DFT results

[rev-vdW-DF2] loss of one N(CH3)2 ligand from adsorbed Ti(N(CH3)2)4 to give adsorbed Ti(N(CH3)2)3 and adsorbed N(CH3)2 on Si-terminated TiSi2(111) in the C54 structure, carrying 5.5 I per nm², 1.82 nm² surface supercell (remark: this method missed its lab check on clean surfaces' barriers; the barrier may be too high, as the path starts above the reactants' lowest state; the layer rearranges into a higher form than its reference, and a lower one may exist; any barrier to entering the layer is left out): energy of the transition state relative to the gas-phase reactant = -0.33 eV
[ωB97M-V/SMD//B3LYP-D4] second intermediate in the aqueous cleavage of the Si-Si bond of SiF-Si at a corner of a ten-atom cage cut from silicon and capped with H, as on a (111) face (a cluster model of silicon) by water (helped by NH3), 3 further explicit waters, etchant at 1 mol/L, associative path; at this point: with the bond broken and a new group on the center: Si-Si Wiberg bond order (bond to the leaving group) = 0.34, intrinsic atomic orbital charge on the central Si = 1.00 e, intrinsic atomic orbital charge on the leaving Si = -0.19 e, Si-O Wiberg bond order (new bond) = 0.73
[r2SCAN-D4/SMD//B3LYP-D4] wet chemical oxidation of the Si-Ge bond in SiGe (cluster model SiH2(GeH3)-GeH3) by aqueous Cl2, one-step oxidation, [etchant] = 1 M, 3 extra explicit H2O (remark: this method missed its lab check; the change with temperature is unreliable; ωB97M-V's barriers for Ge and SiGe are far above those from measured etch rates): log10 of the Eyring rate per bond in s⁻¹ (80 °C, 1 mol/L of etchant) = 1.3
[detailed balance with unit sticking on RPBE//rev-vdW-DF2] CH2NH(ads) on NiAl(100) with Al termination (remark: the same calculation in rev-vdW-DF2 missed its lab check on binding energies): log10 of the desorption rate constant in s⁻¹ (200 °C) = -4.3, log10 of the desorption rate constant in s⁻¹ (300 °C) = -0.4, log10 of the desorption rate constant in s⁻¹ (400 °C) = 2.2
[PBEsol] Ca/Ti co-substituted wurtzite AlN with cation-site fractions of 16.7% Ca and 16.7% Ti, (0001) film, +3% biaxial strain, Al32Ca8Ti8N48 SQS cell, homogeneous polarization switching via the h-BN-like structure (remark: the same calculation in r2SCAN+rVV10 missed its lab check; real films switch at far lower fields): intrinsic coercive field from the path's steepest slope (forward) = 14.6 MV/cm, intrinsic coercive field from the path's steepest slope (backward) = 13.3 MV/cm
[rev-vdW-DF2] bare AlN(10-10), ordered monolayer of the phosphonic acid C6H6F9O3P (R-PO(OH)2 → RPO3H* + H*, R = 1H,1H,2H,2H-perfluorohexyl, H* on a surface anion), 3.24 molecules per nm², 1 per cell (remark: this kind of calculation missed its lab check; such changes were mostly too negative; protons moved, so the layer isn't quite the equation's product): change in work function on coating (the step in the vacuum level, with no band bending) = 2.59 eV
[LAK on r2SCAN geometries] amorphous In-Ga mixed oxide with a molar In-to-Ga ratio of 2:1, O atom (bonded to 1 In and 2 Ga; to 2 In and 2 Ga without the defect; 2.09 Å from the defect) at interstitial H (charge -1; as a hydroxyl; nearest metals Ga at 2.5 Å, In at 2.6 Å, In at 2.7 Å, Ga at 2.8 Å and In at 3.5 Å) (remark: such values missed their lab check; a learned potential made the glass; it may ionize in a larger cell; metals trap two of the electrons, and in HSE06 such forms are almost never as stable as charge +1): quadrupole coupling C_Q of ¹⁷O = -4.06 MHz
[LAK on r2SCAN geometries] Fd-3m Ge with [Ti_Ge] = 1.4×10²¹ cm⁻³ (3.12% of lattice sites), neutral dopants in a periodic supercell, undoped r2SCAN lattice parameters, without SOC, CBM taken at L (remark: not checked against measurements): shift on doping of the lowest level into which the valence band edge splits = -0.277 eV, spectral weight of the lowest level into which the valence band edge splits = 79 %, shift on doping of the second-lowest level into which the valence band edge splits = 1.953 eV, spectral weight of the second-lowest level into which the valence band edge splits = 12 %